First-principles data

According to DFT-r2SCAN, V5Te4 in #87 (under +0.75% shear between [001] and [110]) (remark: doubtful: the cells may be in different spin or electronic states, so their differences needn't come from the stated change) has an average DOS within approximately ±0.2 eV of the Fermi level of 0.411 states/eV per atom, a spin polarisation of the electronic states near the Fermi level of -18.12 % and a maximum spin magnetic moment on a single atom of 1.676 μ_B.
At the r2SCAN50 level, In3Al2PSb4 in #5 (+3% (001) biaxial strain, out-of-plane dimension fixed) shows a calculated bandgap of 2.55 eV.
At the DFT-HSE06 level, Fe8Au in Immm (spins alternating (001) planes) (remark: doubtful: the cells may differ in a second way, such as a distortion that only some of them made, so their differences needn't come from the stated change) shows an average DOS within approximately ±0.4 eV of the Fermi level of 0.561 states/eV per atom and a maximum spin magnetic moment on a single atom of 3.011 μ_B.
According to rVV10, V2Se3 in #12 ([010] axis strained uniaxially by -1.6%) has an average volume per atom of 20.0 Å³ per atom.
At the DFT-r2SCAN level, Hg2Zn2S3Te in #160 ((11-20) plane strained biaxially by -1%) shows a calculated bandgap of 0.00 eV.
According to DFT-PBEsol, LiGaSTe in #9 has a formation energy from the elements of -0.80 eV atom⁻¹.
According to SOGGA11-X, Bi2AlS4I in #12 has a calculated minimum direct energy gap of 3.810 eV and a median ħω of optical transitions of 6.516 eV.
According to PBEsol+DMFT, VCo4Al3 in P4/mmm has a largest long-lived d-shell local moment in the paramagnetic state of 0.476 μ_B, a largest instantaneous d-shell magnetic moment of 1.909 μ_B and a quasi-particle mass in units of the bare band mass of 1.628.
At the DFT-r2SCAN level, Ti2Ni6B in #225 shows a reflectance R at λ = 589 nm of 58.75 %, a 589 nm refractive index of 5.006, an extinction coefficient at 589 nm of 3.531, a 193 nm refractive index of 1.299 and an extinction coefficient at 193 nm of 2.057.
According to DFT-PBEsol, Na2CuCl3 in #139 has a modulus of rigidity (Hill average) of 15.07 GPa, an aggregate Young's modulus Y (VRH) of 39.17 GPa, a c11 of 43.20 GPa, a c12 of 21.89 GPa and a c13 of 24.26 GPa.
According to DFT-HSE06, Y2SnTe4 in #1 (ordered, space group P1) has a formation energy from the elements of -1.25 eV atom⁻¹.
At the mBEEF level, ZrSn3S5Te3 in #156 shows an average DOS within approximately ±0.4 eV of the Fermi level of 0.225 states/eV per atom.